Calculated properties

- GeIn2S2Te2 (I-4m2): PBE density of states within about 0.2 eV of the Fermi energy 0.253 states/eV per atom
- HfNbSe4 (P2/m), at 1 GPa: AM05 density of states within about 0.2 eV of the Fermi energy 0.428 states/eV per atom
- InNaO (P4/mmm): PBEsol density of states within about 0.2 eV of the Fermi energy 0.217 states/eV per atom, average vF 5.916 10⁵ m/s
- VGe2Sb (R3m): LDA density of states within about 0.2 eV of the Fermi energy 0.763 states/eV per atom, average vF 2.484 10⁵ m/s
- IrAl3 (R-3m), uniaxially strained by -2.4% along [1-100], zero transverse strain: LAK density of states within about 0.2 eV of the Fermi energy 0.342 states/eV per atom
- WZrS2Te2 (P-6m2): PBE+D3(BJ) density of states within about 0.2 eV of the Fermi energy 0.549 states/eV per atom, Hill shear modulus 24.01 GPa, Hill Young's modulus EH 61.67 GPa, single-crystal elastic constant C11 129.5 GPa, single-crystal elastic constant C12 49.25 GPa, single-crystal elastic constant C13 16.57 GPa
- Li4Mg (C2/m), (001) biaxial strain, ε∥ = +3%, ε⊥ = 0: rev-vdW-DF2 density of states within about 0.2 eV of the Fermi energy 0.489 states/eV per atom, elastic strain energy 4.496 meV per atom, average in-plane stress (tensile positive) 1.129 GPa
- tungsten mononitride (P63mc): RPBE density of states within about 0.2 eV of the Fermi energy 0.715 states/eV per atom